At the HSE06+D3 level, C12H10Br2CdN2O4 (space group P-1) (on the lattice of C12H10Cl2CdN2O4) shows a mean distance to the nearest neighbour of 1.271 Å and a mean distance from the Br site to its 6 nearest neighbours of 2.759 Å.
At the PET-OMAD-S (machine-learned potential) level, Al3Ti5C (space group P6_3/mcm, no. 193) shows a shear modulus (Hill average) of 64.84 GPa, a Young's modulus (Hill average) of 162.1 GPa, an elastic constant C11 of 212.4 GPa, an elastic constant C12 of 55.19 GPa, an elastic constant C13 of 75.92 GPa and an elastic constant C33 of 142.5 GPa.